Computed values

Crystal	Space group	System	Theory	Remark	Result
SrCuP	P6$_{3}$/mmc	temperature: 300	Boltzmann equation in r²SCAN	without scattering by electrons	mean lattice thermal conductivity at 300 K by the Boltzmann equation in r2SCAN 7.00 W/(m K); lattice thermal conductivity in its worst direction at 300 K by the Boltzmann equation in r2SCAN 6.64 W/(m K); ratio of the best direction's lattice thermal conductivity to the worst's at 300 K by the Boltzmann equation in r2SCAN 1.08
KCdAs	P4/nmm	temperature: 300	Boltzmann equation in r²SCAN	-	mean lattice thermal conductivity at 300 K by the Boltzmann equation in r2SCAN 1.75 W/(m K); lattice thermal conductivity in its worst direction at 300 K by the Boltzmann equation in r2SCAN 0.99 W/(m K); ratio of the best direction's lattice thermal conductivity to the worst's at 300 K by the Boltzmann equation in r2SCAN 2.15; mean width of the phonons, as a share of their frequency, at 300 K by the Boltzmann equation in r2SCAN 3.04 %; share of the lattice thermal conductivity that is tunnelling between modes at 300 K by the Boltzmann equation in r2SCAN 5.28 %
Ho$_{2}$MgTe$_{4}$	Fd$\bar{3}$m	temperature: 300	Boltzmann equation in r²SCAN	-	mean lattice thermal conductivity at 300 K by the Boltzmann equation in r2SCAN 3.30 W/(m K); lattice thermal conductivity in its worst direction at 300 K by the Boltzmann equation in r2SCAN 3.30 W/(m K); ratio of the best direction's lattice thermal conductivity to the worst's at 300 K by the Boltzmann equation in r2SCAN 1.00; mean width of the phonons, as a share of their frequency, at 300 K by the Boltzmann equation in r2SCAN 1.47 %; share of the lattice thermal conductivity that is tunnelling between modes at 300 K by the Boltzmann equation in r2SCAN 3.45 %
KCuZrSe$_{3}$	Cmcm	temperature: 300	Boltzmann equation in r²SCAN	-	mean lattice thermal conductivity at 300 K by the Boltzmann equation in r2SCAN 1.64 W/(m K); lattice thermal conductivity in its worst direction at 300 K by the Boltzmann equation in r2SCAN 0.54 W/(m K); ratio of the best direction's lattice thermal conductivity to the worst's at 300 K by the Boltzmann equation in r2SCAN 4.38; mean width of the phonons, as a share of their frequency, at 300 K by the Boltzmann equation in r2SCAN 4.57 %; share of the lattice thermal conductivity that is tunnelling between modes at 300 K by the Boltzmann equation in r2SCAN 13.68 %